| Compound | Symmetry | System | Functional | Remark | Result |
|---|---|---|---|---|---|
| CsKPdSi2 | P3m1 | on the lattice of CsRbPdSi2 | DFT-PBEsol | - | c33 159.9 GPa; c44 1.28 GPa; VRH Poisson's ratio 0.303 |
| tetragonal Ni9Fe2Cr | P4/mmm | - | DFT (r2SCAN) | - | S-wave velocity of the polycrystalline material 3.461 km/s; Debye temperature derived from elastic moduli 516.8 K |
| monoclinic PbBeMgGeAs4 | C2 | - | SOGGA11-X | doubtful | theoretical E_g (direct) 2.295 eV |
| Mg2Cd3S3Te2 | R3m | - | DFT-PBEsol | - | wavenumber of the lowest-lying optical phonon at the Brillouin zone centre (negative if imaginary) 23.60 1/cm |
| orthorhombic Mo13Cu3 | Amm2 | - | r2SCAN+SOC | - | volume 15.0 A^3/atom |
| Sc3In3HfSe8 | R-3m | - | BEEF-vdW | - | Debye temperature derived from elastic moduli 225.0 K |
| PN2Br5 | P1 | - | PET-MAD-S 1.6+D3(BJ) (machine-learned potential) | doubtful: the cell isn't fully relaxed; without LO-TO splitting | top zone-centre optical mode 2418 1/cm |
| monoclinic HgCdBeSe3 | Cm | - | hybrid DFT (HSE06) | - | theoretical energy band gap 1.48 eV |
| tetragonal InNi2Gd2 | P4/mbm | - | DFT-PBEsol | - | ρ_calc 9.314 g/cm³; mean nearest-neighbor separation 2.695 Å; lattice parameter a 7.308 Å; unit-cell parameter c 3.650 Å; mean distance between the Ni site and its first-shell neighbors 2.493 Å |
| monoclinic La4SeS4 | C2/m | - | PET-MAD-S 1.6 (machine-learned potential) | - | wavenumber of the lowest-lying optical phonon at the Brillouin zone centre (negative if imaginary) 66.69 1/cm |
| hexagonal Fe3PuB2 | P6/mmm | - | PBEsol+SOC | doubtful | density of states N(E) averaged over approximately E_F ± 0.2 eV 1.546 states/eV per atom; max. atomic spin moment m_s 0.014 μB |
| tetragonal Bi3Sr4Li4Sb | I4mm | - | DFT (r2SCAN) | - | direction-averaged hole mass m_h (harmonic mean) 0.236 m_0 |
| monoclinic Ta3SBr7 | Cm | uniaxial strain ∥ [010]: +1.5% | rev-vdW-DF2 | - | reflectance at 589 nm 24.57 %; index of refraction at 589 nm 2.916; optical constant k at λ = 589 nm 0.360; index of refraction at 193 nm 2.558; optical constant k at λ = 193 nm 1.694 |
| orthorhombic GaZn2Y | Cmcm | - | DFT-PBEsol | - | ΔE_f -0.49 eV/atom |
| orthorhombic ZrAg3Se4 | Fmm2 | - | optB88-vdW | - | density of states N(E) averaged over approximately E_F ± 0.4 eV 0.639 states/eV per atom |
| monoclinic Sn2CaO5 | C2/c | - | hybrid DFT (HSE06) | - | theoretical E_g (direct) 3.313 eV; direction-averaged hole mass m_h (harmonic mean) 1.980 m_0 |